MgSc5Se8 [F-43m] by r²SCAN+rVV10 -> reflectivity at 450 nm 32 %, reflectivity at 550 nm 24 %, reflectivity at 633 nm 21 %, reflectivity at 650 nm 20 %
SrCoPH [P4/nmm] by r²SCAN -> reflectivity at 450 nm 28 %, reflectivity at 550 nm 30 %, reflectivity at 633 nm 36 %, reflectivity at 650 nm 36 %
PdSe2 [Pbcn, no. 60] by r²SCAN -> reflectivity at 450 nm 41 %, reflectivity at 550 nm 51 %, reflectivity at 633 nm 54 %, reflectivity at 650 nm 53 %
Er10Ru10C19 [Cm, no. 8] by r²SCAN -> reflectivity at 450 nm 43 %, reflectivity at 550 nm 42 %, reflectivity at 633 nm 42 %, reflectivity at 650 nm 42 %
TiNb6Rh [Cmmm, no. 65] by r²SCAN -> reflectivity at 450 nm 58 %, reflectivity at 550 nm 65 %, reflectivity at 633 nm 67 %, reflectivity at 650 nm 67 %
La4As2PSe [P2/m, no. 10] by r²SCAN+rVV10 -> reflectivity at 450 nm 30 %, reflectivity at 550 nm 30 %, reflectivity at 633 nm 30 %, reflectivity at 650 nm 30 %
La2Pt6AlGe [C2/m, no. 12] by r²SCAN -> reflectivity at 450 nm 54 %, reflectivity at 550 nm 56 %, reflectivity at 633 nm 57 %, reflectivity at 650 nm 57 %
PdRh2Se4 [C2/m, no. 12] by r²SCAN -> reflectivity at 450 nm 46 %, reflectivity at 550 nm 52 %, reflectivity at 633 nm 53 %, reflectivity at 650 nm 53 %
Sr3Cu4 [Cmcm, no. 63] by r²SCAN -> reflectivity at 450 nm 55 %, reflectivity at 550 nm 63 %, reflectivity at 633 nm 65 %, reflectivity at 650 nm 65 %
ScMnRu2C [P4/mmm, no. 123] by r²SCAN -> reflectivity at 450 nm 48 %, reflectivity at 550 nm 52 %, reflectivity at 633 nm 50 %, reflectivity at 650 nm 50 %
Ba2MgPt2Sn3 [Cm, no. 8] by r²SCAN -> reflectivity at 450 nm 42 %, reflectivity at 550 nm 45 %, reflectivity at 633 nm 46 %, reflectivity at 650 nm 46 %
Ca3LaMg4 [P4/mmm, no. 123] by r²SCAN -> reflectivity at 450 nm 57 %, reflectivity at 550 nm 57 %, reflectivity at 633 nm 62 %, reflectivity at 650 nm 62 %
ordered Ti2Ga0.5Al0.5 [P4/mmm, no. 123] by r²SCAN -> reflectivity at 450 nm 54 %, reflectivity at 550 nm 54 %, reflectivity at 633 nm 58 %, reflectivity at 650 nm 59 %
half-Heusler MgPdSb by r²SCAN -> reflectivity at 450 nm 26 %, reflectivity at 550 nm 5 %, reflectivity at 633 nm 65 %, reflectivity at 650 nm 71 %
LiPrGe2 [Pnma, no. 62] by r²SCAN -> reflectivity at 450 nm 46 %, reflectivity at 550 nm 45 %, reflectivity at 633 nm 45 %, reflectivity at 650 nm 45 %
Tb2Rh3Si5 [C2/c, no. 15] by r²SCAN -> reflectivity at 450 nm 41 %, reflectivity at 550 nm 44 %, reflectivity at 633 nm 46 %, reflectivity at 650 nm 47 %